With r²SCAN, we obtain for a (110)-oriented surface of tetragonal InGaAsSb (P4mm) (slab thickness = 8.1 Å) a density of states within about 0.2 eV of the Fermi level of 0.150 states/eV per atom.

Calculations on a (110)-oriented surface of tetragonal Sc3TiIr4 (P4/mmm) (slab thickness = 8.7 Å) with BLYP yield a density of states within about 0.2 eV of the Fermi level of 0.708 states/eV per atom.

With HISS+SOC, we obtain for a (001) film of AuIn (approx. thickness 13 Å, Sn instead of the outermost In) (remark: doubtful) a density of states within about 0.2 eV of the Fermi level of 0.335 states/eV per atom.

Calculations on the (110) surface of WPt3Ni (C2/c) (8.4 Å film) with GGA-PBEsol yield a density of states within about 0.2 eV of the Fermi level of 1.001 states/eV per atom.

Calculations on a (10-10)-oriented surface of hexagonal Ti5In (P-62m) (slab thickness = 13.1 Å) with GGA-PBEsol yield a density of states within about 0.2 eV of the Fermi level of 1.470 states/eV per atom.

With r2SCAN+rVV10+SOC, we obtain for Sc3Pd2In3 (P-62m) a density of states within about 0.2 eV of the Fermi level of 0.561 states/eV per atom.

With optB88-vdW, we obtain for a sheet of monoclinic NbSn3S8 (C2/m) (2 monolayers) (remark: doubtful: the cells may differ in a second way, such as a distortion that only some of them made, so their differences needn't come from the stated change) a density of states within about 0.2 eV of the Fermi level of 0.184 states/eV per atom.

With r²SCAN, we obtain for a (100) film of ZrAu2 (thickness ≈ 7 Å) a density of states within about 0.2 eV of the Fermi level of 0.730 states/eV per atom.

With r2SCAN+SOC, we obtain for a (11-20)-oriented surface of hexagonal Ta2N (P-31m) (slab thickness = 7.9 Å) a density of states within about 0.2 eV of the Fermi level of 0.531 states/eV per atom.

Calculations on cubic MnRuCoGa (F-43m) with HISS yield a density of states within about 0.2 eV of the Fermi level of 0.497 states/eV per atom, a spin polarisation near the Fermi level of -14.11 % and a largest spin moment on one atom of 3.983 μB.

With HSEsol+SOC, we obtain for the (100) surface of Sn2HgBi2 (P4/mbm) (4.3 Å film) a density of states within about 0.2 eV of the Fermi level of 0.141 states/eV per atom.

With HISS, we obtain for a (110)-oriented surface of tetragonal Y5P4S (I4/m) (slab thickness = 12.5 Å) a density of states within about 0.2 eV of the Fermi level of 0.162 states/eV per atom.

With r²SCAN, we obtain for a (100)-oriented surface of monoclinic NbW4Mo (C2/m) (slab thickness = 7.8 Å) a density of states within about 0.2 eV of the Fermi level of 0.758 states/eV per atom.

Calculations on monoclinic VP4 (C2/m) with GGA-PBEsol yield a density of states within about 0.2 eV of the Fermi level of 0.342 states/eV per atom.

Calculations on orthorhombic Ca3RhCu (Pmmn) with optB88-vdW (remark: doubtful) yield a density of states within about 0.2 eV of the Fermi level of 0.543 states/eV per atom.

Calculations on a (100)-oriented surface of tetragonal SrPtGe3 (I4mm) (slab thickness = 9.0 Å) with GGA-PBEsol (remark: doubtful) yield a density of states within about 0.2 eV of the Fermi level of 0.374 states/eV per atom.

With r2SCAN+SOC, we obtain for a (100)-oriented surface of tetragonal MgPt5Pd2 (I4/mmm) (slab thickness = 9.7 Å) a density of states within about 0.2 eV of the Fermi level of 1.071 states/eV per atom.

Calculations on trigonal Ca2Au2AsSb (P3m1) with OFR2 yield a density of states within about 0.2 eV of the Fermi level of 0.056 states/eV per atom.

With r2SCAN+SOC, we obtain for a (110)-oriented surface of cubic RhPtGe (F-43m) (slab thickness = 8.1 Å) a density of states within about 0.2 eV of the Fermi level of 0.482 states/eV per atom.

Calculations on a (001)-oriented surface of tetragonal ScNbGe (P4/nmm) (slab thickness = 22.1 Å) with SCAN+rVV10 yield a density of states within about 0.2 eV of the Fermi level of 0.862 states/eV per atom.

With GGA-PBEsol, we obtain for a (10-10) film of MgYAl (approx. thickness 9 Å, Lu instead of the outermost Y) a density of states within about 0.2 eV of the Fermi level of 1.096 states/eV per atom.

Calculations on a (110) film of ScPtGaAl (thickness t ≈ 12 Å (ordered-cell indices), Ti substitution at the outermost Sc sites) with r²SCAN yield a density of states within about 0.2 eV of the Fermi level of 0.562 states/eV per atom.

With GGA-PBEsol, we obtain for a (10-10)-oriented surface of hexagonal SrNi3Ge2 (P6_3/mmc) (slab thickness = 3.5 Å) a density of states within about 0.2 eV of the Fermi level of 1.000 states/eV per atom.

With HSE, we obtain for a (001)-oriented surface of tetragonal HfCo4Ge6 (I-42m) (slab thickness = 8.5 Å) a density of states within about 0.2 eV of the Fermi level of 0.363 states/eV per atom.